DFT results

ωB97M-V/SMD//B3LYP-D4 predicts that the aqueous cleavage of the Si-C bond of Si(OH)F2-CH2SiH3 (a cluster model of SiC or SiCO) by OH⁻ with N(CH3)4⁺ (3 extra explicit H2O, [preassociated etchant] = 1 M, associative mechanism) (remark: this method missed its lab check; the change with temperature is unreliable) has a Gibbs energy barrier at 80 °C (largest rise from the reactants or any minimum reached first) of 126.6 kJ/mol and a log10 of the Eyring rate per bond in s⁻¹ (80 °C, 1 mol/L of preassociated etchant) of -5.9.

ωB97M-V/SMD//B3LYP-D4 predicts that HF attack on a Ti(OH)F₂-OTi(OH)₃ cluster representing TiO₂ with Ti–O bond rupture in aqueous medium (pathway with the entering group first bound to the metal, at 1 M etchant with 3 more explicit waters) (remark: this method missed its lab check; the change with temperature is unreliable; rough, as its top isn't a saddle; the metal has fewer neighbors than in many solids, so may react far more easily than its film; the metal may hold too few waters; ωB97M-V's barriers on metals are below measured ones; forms with a further bridge, which can be much lower, were left out) has a Gibbs energy barrier at 80 °C (largest rise from the reactants or any minimum reached first) of 59.9 kJ/mol and a log10 of the Eyring rate per bond in s⁻¹ (80 °C, 1 mol/L of etchant) of 4.0.

ωB97M-V/SMD//B3LYP-D4 gives aqueous Si-O scission with F⁻ as the etching species (SiF₃-OSi(OH)₃ cluster for SiO₂) (no further explicit waters, etchant at 1 mol/L, associative path) (remark: this method missed its lab check; the change with temperature is unreliable; rough, as its top isn't a saddle; with so few waters the barrier may be far off) a Gibbs energy barrier at 80 °C (largest rise from the reactants or any minimum reached first) of 141.7 kJ/mol and a log10 of the Eyring rate per bond in s⁻¹ (80 °C, 1 mol/L of etchant) of -8.1.

ωB97M-V/SMD//B3LYP-D4 predicts that the aqueous cleavage of the Si-O bond of SiH(SiH3)2-OH (a cluster model of silicon) by OH⁻ (3 added explicit waters, c(etchant) = 1 mol/L, along the associative path) (remark: this method missed its lab check; the change with temperature is unreliable) has a Gibbs energy barrier at 80 °C (largest rise from the reactants or any minimum reached first) of 50.1 kJ/mol and a log10 of the Eyring rate per bond in s⁻¹ (80 °C, 1 mol/L of etchant) of 5.5.

ωB97M-V/SMD//B3LYP-D4 gives solution-phase oxidation of the Ge-Ge linkage of GeH(GeH₃)(OH)-GeH₃ (a molecular cluster representing germanium) by H₂O₂ together with HF in water (3 extra explicit H2O, preassociated etchant at 1 mol/L, multistep oxidation) (remark: this method missed its lab check; the change with temperature is unreliable; ωB97M-V's barriers for Ge and SiGe are far above those from measured etch rates) a Gibbs energy barrier at 80 °C (largest rise from the reactants or any minimum reached first) of 144.1 kJ/mol and a log10 of the Eyring rate per bond in s⁻¹ (80 °C, 1 mol/L of preassociated etchant) of -8.4.